Simulation summary

Compound	Symmetry	Case	Method	Remark	Result
CoPd3Ni4	C2/m	Fe dopant on a Co site (FeCo), 1 in 4	r2SCAN	-	unit-cell edge length a 5.293 angstrom; cell length b 5.295 angstrom; c 7.564 angstrom; mean distance between the dopant and its 12 nearest neighbours 2.575 angstrom; volume change per atom 0.189 %
Nb2V2CN3	P3m1	-	r2SCAN	-	unit-cell edge length a 2.906 angstrom; c 10.64 angstrom; D_calc 7.289 g cm⁻³; nearest-neighbor distance averaged over all atoms 2.108 angstrom; minimum distance between any two atoms 2.061 angstrom
Ba2AuSn3	Fmmm	Al dopant on a Sn site (AlSn) (site 1 of 2), 1 in 12	r2SCAN	-	unit-cell edge length a 9.551 angstrom; cell length b 10.14 angstrom; c 16.57 angstrom; mean distance between the dopant and its 3 nearest neighbours 2.619 angstrom; volume change per atom -1.170 %
NbSiSe	P4/nmm	-	r2SCAN+D3(BJ)	-	unit-cell edge length a 3.420 angstrom; c 9.341 angstrom
Co4Pt3Pd	P4/mmm	Fe dopant on a Pt site (FePt) (site 2 of 2), 16.7% Fe	r2SCAN	-	unit-cell edge length a 2.667 angstrom; c 14.76 angstrom; mean distance between the dopant and its 12 nearest neighbours 2.616 angstrom; volume change per atom -1.409 %
La3Ag2Zn	P4/mmm	-	r2SCAN	-	unit-cell edge length a 3.797 angstrom; c 11.35 angstrom; D_calc 7.080 g cm⁻³; nearest-neighbor distance averaged over all atoms 3.269 angstrom; minimum distance between any two atoms 3.233 angstrom
ZrZnGa2	P4/mmm	-	r2SCAN	-	unit-cell edge length a 4.067 angstrom; c 3.995 angstrom
GeTe2	I-42d	In dopant on a Ge site (InGe), 25% In	PBEsol	-	unit-cell edge length a 5.755 angstrom; c 11.56 angstrom; mean distance between the dopant and its 4 nearest neighbours 2.791 angstrom; volume change per atom 0.132 %
HgF2	Fm-3m	In substituting for Hg, 1 in 16	r2SCAN	-	unit-cell edge length a 5.542 angstrom; mean distance between the dopant and its 8 nearest neighbours 2.220 angstrom; volume change per atom -0.267 %
Nb8CN4	P4/mmm	-	r2SCAN	-	unit-cell edge length a 4.360 angstrom; c 8.794 angstrom
Ca2Ni4ZnP3	C222	Se dopant on a P site (SeP) (5-fold site), 1 in 9	r2SCAN	-	unit-cell edge length a 5.641 angstrom; cell length b 5.618 angstrom; c 9.326 angstrom; mean distance between the dopant and its 5 nearest neighbours 2.580 angstrom; volume change per atom 2.037 %
Ti5RhPd4	P4/mmm	V substituting for Ti (site 1 of 3), 1 in 20	r2SCAN	doubtful: the cells may be in different spin or electronic states, so their differences needn't come from the stated change	unit-cell edge length a 2.845 angstrom; c 18.87 angstrom; mean distance between the dopant and its 12 nearest neighbours 2.791 angstrom; volume change per atom 0.315 %